DFT results

Q: What does RPBE-D3(0) on r2SCAN+rVV10 geometries give for one CH₄ molecule on an unsupported monolayer of h-BN perforated by an 16-atom pore with the four-ring pyrene geometry and 10 singly H-capped rim atoms (two-sided asymmetry of the relaxed defect, with one side defined as upper) (remark: r2SCAN+rVV10 missed its lab check on the few such cases measured; the top lies outside the opening, and another way may avoid it; partly strain, at r2SCAN+rVV10's lattice constant)?
A: The barrier to pass through the sheet from its physisorption well on the way in from above is 0.046 eV.